Calculated properties

According to HSE06 hybrid DFT, Nb_{Si} in silicon (charge -1, spin 1, about Td symmetry, nucleus: Nb with 4 Si at 2.50 Å, part of the defect and with the most spin) (remark: transition-metal guests' couplings missed their lab check; the orbital term is left out, and may be large) has an A_dip(⁹³Nb) in the convention A∥ = A_iso + 2A_dip of 0.00 MHz.